Calculations on CdHgZn2Se4 in R3m with HSE06 yield a theoretical lowest direct bandgap of 1.004 eV and a directionally averaged hole effective mass (harmonic mean) of 0.259 m₀. Calculations on CoPSe in P213 with vdW-DF2 (remark: without LO-TO splitting) yield a top zone-centre optical mode of 352 cm⁻¹. With r2SCAN, we obtain for ScIn2Cu3O6 in C2/m a formation energy per atom of -1.7 eV atom⁻¹. With r2SCAN, we obtain for Al2In3P3As2 in Imm2 a lowest zone-center optical phonon frequency (negative if imaginary) of 48.92 cm⁻¹. With HSE06+D3(BJ), we obtain for O3-CoO2 a magnetization M of 0.3 μB per atom. Calculations on Rb2AlF6 in P-3m1 (on the lattice of K2AlF6) with WC (remark: without LO-TO splitting) yield a top zone-centre optical mode of 589 cm⁻¹. With CAM-B3LYP, we obtain for Zn2Hg4S3Se3 in P3m1 a theoretical lowest direct bandgap of 2.903 eV. Calculations on CdZn2Sc3 in P4/mmm (on the lattice of Sc3Zn2In) with r2SCAN+SOC yield a density of states within about 0.2 eV of the Fermi energy of 0.791 states/eV per atom.